Formula	Symmetry	Theory	Average distance from Nb to its 13 nearest neighbors [Å]	Average distance from Ta to its 13 nearest neighbors [Å]
TaNb3Pt4Si4	Pm	r²SCAN	2.901	2.898